First-principles data

monoclinic Ga₂O₃, Li(Ga)-Be(Ga) associate, charge 0, spin 1/2, on the Ga site with 4 O at a mean 1.84 Å and the Ga site with 4 O at a mean 1.84 Å, about C1 symmetry, nucleus: Ga with 4 O at 1.82 to 1.87 Å, 1.87 Å from the atom with the most spin
functional: PBEsol on HSE06 geometries
quadrupole coupling eQVzz/h of ⁶⁹Ga: -18.6 MHz
net spin on the atom (in its Voronoi cell): -0.002 electrons

wurtzite GaN (P63mc), Ru on Ga's site, charge +2, spin 1/2, about Cs symmetry, nucleus: Ga with 4 N at 1.92 to 2.02 Å, 3.24 Å from the atom with the most spin, mean of 2 alike
functional: HSE06
quadrupole coupling eQVzz/h of ⁶⁹Ga: 27.9 MHz
field-gradient asymmetry η: 0.16
net spin on the atom (in its Voronoi cell): 0.003 electrons
net p spin on the atom (in its PAW sphere): 0.002 electrons
net d spin on the atom (in its PAW sphere): 0.001 electrons

InGaZnO₄ (P2/m, monoclinic), Li(Zn)-Hf(In) associate, Ga and Zn ordered in rows, charge +1, spin 1/2, on the In site with 6 O at a mean 2.19 Å, about C1 symmetry, nucleus: Ga with 5 O at 1.86 to 2.11 Å, 1.97 Å from the atom with the most spin, the higher in isotropic coupling's size of 2 such
functional: r2SCAN on HSE06 geometries
quadrupole coupling eQVzz/h of ⁶⁹Ga: 17.7 MHz
net spin on the atom (in its Voronoi cell): -0.009 electrons